First-principles data

crystal & case & method & remark & result \\
\hline
amorphous Si$_3$N$_4$ surface with F and NH densities of 4.3 and 4.3 nm⁻², respectively & surface Si atom (bonded to 4 N, and to N of the adsorbate; 1.4 Å below the adsorbate-free surface's top heavy atom) beside intact adsorbed Hf(NMe2)4, 0.86 nm⁻² coverage & r2SCAN ΔSCF on r2SCAN+rVV10 geometries & its lab check passed, but had no case like this; one small patch, and a learned potential made the glass; the surface is metastable, as it has a lower form & E$_B$(Si 2p3/2) (adsorbate-free surface E$_{vac}$ = 0, calibrated to one experimental line) 107.13 eV; ΔBE(Si 2p3/2) vs. the substrate peak 0.11 eV; Si 2p3/2 CLS in the initial-state approximation, relative to the substrate peak 0.30 eV; relaxation contribution to the Si 2p3/2 chemical shift with respect to the substrate peak -0.19 eV \\
fluorinated monoclinic HfO2(001), with 7.6 bridging F per nm² & Si atom (bonded to 3 C and Cl) of intact adsorbed SiMe3Cl, coverage 0.95 per nm² & HSE06 ΔSCF on r2SCAN+rVV10 geometries & its lab check passed, but had no case like this; one of several forms of this termination; the surface is metastable, as it has a lower form; at best metastable, as a reacted form is lower & E$_B$(Si 2p3/2) (adsorbate-free surface E$_{vac}$ = 0, calibrated to one experimental line) 107.22 eV \\
low-quartz SiO$_2$(0001), bare, siloxane-terminated & Si atom (in C3H9Si; bonded to 3 C, and to O of the surface) of the adsorbed product of the step SiMe3(NMe2) → SiMe3* + NMe2*, 0.70 nm⁻² coverage & r2SCAN ΔSCF on r2SCAN+rVV10 geometries & its lab check passed, but had no case like this; the product may have lower forms & E$_B$(Si 2p3/2) (adsorbate-free surface E$_{vac}$ = 0, calibrated to one experimental line) 106.47 eV; ΔBE(Si 2p3/2) vs. the substrate peak -2.52 eV; Si 2p3/2 CLS in the initial-state approximation, relative to the substrate peak -2.28 eV; relaxation contribution to the Si 2p3/2 chemical shift with respect to the substrate peak -0.24 eV \\
bare Cu(111) & Si atom (bonded to 4 O) of intact adsorbed Si(OEt)4, coverage 0.67 per nm² & RPBE ΔSCF on r2SCAN+rVV10 geometries & its lab check passed, but had no case like this & Si 2p3/2 binding energy (referenced to the Fermi level, calibrated to one measured line) 102.91 eV \\
hydrogen-terminated silicon (110) with one hydrogen atom on each outermost silicon atom & surface Si atom (bonded to 3 Si, and to O and Ru of the adsorbate; 2.0 Å below the adsorbate-free surface's top heavy atom) beside reacted RuO4 (split into HO3Ru (with H from the slab, on Si) and O (on Si)), 0.80 nm⁻² coverage & PBEsol ΔSCF on r2SCAN+rVV10 geometries & its lab check passed, but had no case like this; other products may be lower & E$_B$(Si 2p3/2) (adsorbate-free surface E$_{vac}$ = 0, calibrated to one experimental line) 104.61 eV; ΔBE(Si 2p3/2) vs. the substrate peak 0.58 eV \\
Si0.5Ge0.5(100)-(2×1), with one H on each dimer atom & surface Si atom (bonded to 3 Ge, and to Zr of the adsorbate; 0.2 Å above the adsorbate-free surface's top heavy atom) beside the adsorbed product of the step Si-H* + ZrCp(NMe2)3 → Si-Zr(C5H5)(NMe2)2* + HNMe2, coverage 0.82 per nm² & HSE06 ΔSCF on r2SCAN+rVV10 geometries & its lab check passed, but had no case like this; one random arrangement of the alloy; the product may have lower forms & E$_B$(Si 2p3/2) (adsorbate-free surface E$_{vac}$ = 0, calibrated to one experimental line) 103.66 eV; ΔBE(Si 2p3/2) vs. the substrate peak -0.34 eV \\
Ru(0001) slab with an ordered (2×2) overlayer of O adatoms in threefold hcp positions (¼ monolayer) & Si atom (in C4H11NSi; bonded to H and N, and to O and Ru of the surface) of reacted SiH3(NEt2) (split into C4H11NSi (on O and Ru) and 2 × H (on Ru)), 0.99 nm⁻² coverage & r2SCAN ΔSCF on r2SCAN+rVV10 geometries & its lab check passed, but had no case like this; other products may be lower & Si 2p3/2 binding energy (referenced to the Fermi level, calibrated to one measured line) 100.17 eV \\